DFT results

formula & space group & case & theory & remark & result & observed \\
\hline
indium cobalt nickel antimonide (In2CoNiSb2) & R3m & (11-20)-oriented surface, 8.7 Å film & MGGAC & - & DOS near E_F (about ±0.2 eV) 0.559 states/eV per atom & - \\
Zr4TiZn & Cmmm & (100) surface, 10.8 Å film & HSE06 & - & WF 3.65 eV & - \\
ordered Hf0.5Ti0.5O2 & Pnc2 & neutral vacancy on the oxygen sublattice (V_O) (next to 1 Hf and 2 Ti), 24-atom cell, from the pure elements & AM05 & doubtful: it includes the strain energy of another functional's geometry & E_f 6.14 eV & - \\
intermetallic AgCuSn & F-43m & - & HSE06 & - & DOS near E_F (about ±0.4 eV) 0.318 states/eV per atom & - \\
Ga2AlBAs4 & Cm & - & PET-OMat-S (machine-learned potential) & - & θ_D^el 379.5 K & - \\
SrAuBi & P63/mmc & - & PBEsol+D3 & - & computed energy of the lowest unoccupied state relative to the highest occupied state 0.000 eV & - \\
intermetallic ScIrRh6 & Fm-3m & zirconium atom occupying a scandium lattice site (Zr_Sc), 1 in 4 & r2SCAN & - & a-axis lattice constant 7.695 angstrom; average distance from the dopant site to its 12 nearest neighbors 2.728 angstrom; volume change per atom 0.448 % & - \\
ordered Sc0.5Ga0.25Al0.25N (010) surface & C2/m & 7.7 Å film & LDA & - & EA 3.26 eV & - \\
Na2WO4 & R-3 & - & r2SCAN & - & formation energy from the elements -2.29 eV per atom & Na2WO4 (Fd-3m): formation enthalpy -370.2 kcal/mol, or -2.293 eV/atom (298 K) \\
magnesium manganese indium sulfide (MgMnIn4S8) & R3m & antimony atom occupying a sulfur lattice site (Sb_S) (next to 3 In and 1 Mg), 1 in 16 & r2SCAN & not the ground state & computed energy of the lowest unoccupied state relative to the highest occupied state 0.000 eV & - \\
MgNiSn2 & Cmmm & - & PBEsol & without LO-TO splitting & highest Γ-point phonon frequency 250 cm^-1 & - \\
intermetallic Pd4Ag5 & I4/mmm & - & PBEsol & without LO-TO splitting & highest Γ-point phonon frequency 181 cm^-1 & - \\